Task: estimate the DFT (PBEsol) result for monoclinic Sn₂CoSi₂ in C2/m.
Answer: average volume per atom 18 A^3/atom

Q: What does DFT (PBEsol) give for Cu3AgNb4O12 in P1?
A: The average volume per atom is 11 A^3/atom.

Task: estimate the DFT (PBEsol) result for Mn5SeTe4 in I-4m2 (on the lattice of Cd5SeTe4).
Answer: stiffness matrix element C44 17.18 GPa, maximum atom-resolved spin moment 4.562 μB, Poisson's ratio (Voigt–Reuss–Hill average) 0.291, polycrystalline longitudinal sound velocity 3.216 km s⁻¹, shear sound speed (polycrystalline) 1.745 km s⁻¹ and Θ_D (elastic) 180.9 K

Task: estimate the r2SCAN meta-GGA result for orthorhombic Ge₂Si₃ in Imma ((010) biaxial strain, ε = -1%).
Answer: largest Si–ligand distance in the first coordination shell 2.394 Å and strain component in the direction normal to (010) 0.465 %

Task: estimate the DFT (PBEsol) result for YCo2Zn in Pmma.
Answer: average volume per atom 16 A^3/atom

Q: What does DFT (PBEsol) give for tetragonal Np₂Te₅ in P4₂/nmc (remark: doubtful: the k-mesh, or the interpolation on it, may be too coarse)?
A: The maximum atom-resolved spin moment is 3.440 μB.

Q: What does DFT (PBEsol) give for rhombohedral InScO₃ in R3̄ (remark: without LO-TO splitting)?
A: The highest optical phonon frequency at Γ is 604 cm-1.

Task: estimate the HSE06+D3 result for triclinic C₂H₆N₁₀S₂ in P1̄.
Answer: calculated E_g (direct) 3.473 eV